Calculated properties

| Crystal | Space group | Functional | Result |
|---|---|---|---|
| SrZn15O16 | Cm | B3LYP | calculated band gap with SOC 2.90 eV; density 5.41 g/cm^3; formation energy ΔEcp relative to the most competing phases 22 meV per atom |
| NbTa5C6 | No. 12 | r2SCAN meta-GGA | incompressibility 335 GPa |